DFT results

Calculations on a Sc₂MnFeCGe₂(010) slab [Cm] (t_film = 9.2 Å) with PBEsol yield a magnetic moment of 0.26 μB per atom.
With r2SCAN+rVV10, we obtain for the (101) surface of Ti5Co4Cu [P4/mmm] (11.5 Å film) (remark: doubtful) a magnetic moment of 0.43 μB per atom.
Calculations on the (100) surface of LaPdMnGe2 [I-4m2] (8.5 Å film) with r2SCAN yield a magnetic moment of 0.81 μB per atom.
Calculations on a TiCo₂Ge(110) slab [Fm3̄m] (t_film = 6.1 Å) with r2SCAN (remark: doubtful) yield a magnetic moment of 0.33 μB per atom.
Calculations on the (11-20) surface of PdNi7 [R-3m] (6.3 Å film) with optPBE-vdW yield a magnetic moment of 0.63 μB per atom.
Calculations on a Co₂NiAl₃(112̄0) slab [P3m1] (t_film = 5.4 Å) with HSE06 yield a magnetic moment of 0.62 μB per atom.
With r2SCAN, we obtain for a Cs₄RuO₄(010) slab [C2/m] (t_film = 6.6 Å) a magnetic moment of 0.22 μB per atom.
With HISS, we obtain for a MgMnBi₂S₄Br₂(110) slab [C2/m] (t_film = 11.1 Å) (remark: not the ground state) a magnetic moment of 0.50 μB per atom.
Calculations on the (110) surface of K2Pd2CoS4 [Fmmm] (10.5 Å film) with HSE06 yield a magnetic moment of 0.22 μB per atom.
With sX-LDA, we obtain for the (110) surface of Fr3FeF6 [Fm-3m] (6.8 Å film) a magnetic moment of 0.50 μB per atom.
With PBEsol, we obtain for Mn2Ni2Co [Cm] a magnetic moment of 0.53 μB per atom.
With SOGGA, we obtain for ScMn₂Ga₄ [I4/mmm] a magnetic moment of 0.59 μB per atom.
Calculations on a (111) slab of Ti₃Ga (about 9 Å thick, with zinc in place of the outermost gallium) with PBEsol yield a magnetic moment of 0.08 μB per atom.
With HSEsol, we obtain for a BaMn₂Bi₂(101) slab [I4/mmm] (t_film = 4.3 Å) (remark: not the ground state) a magnetic moment of 1.97 μB per atom.
Calculations on a CsMnVCl₆(112̄0) slab [P312] (t_film = 9.5 Å) with r2SCAN+rVV10 yield a magnetic moment of 0.78 μB per atom.
With rev-vdW-DF2, we obtain for CoCu [R3̄m] a magnetic moment of 0.77 μB per atom.